First-principles data

| crystal | functional | remark | 200 °C forward rate constant, log10(k/s⁻¹) | 300 °C forward rate constant, log10(k/s⁻¹) | 400 °C forward rate constant, log10(k/s⁻¹) | base-10 logarithm of the per-site reverse rate constant in s⁻¹ at 300 °C and unit coverages | log10 of the reactive sticking coefficient at 300 °C |
|---|---|---|---|---|---|---|---|
| *SiH2F2 → *SiH2F + *F over Mo(321) | harmonic transition-state theory on RPBE//rev-vdW-DF2 | it probably has a faster way to split; further bonds break past the saddle | 9.4 | 9.9 | 10.3 | 0.4 | 0.0 |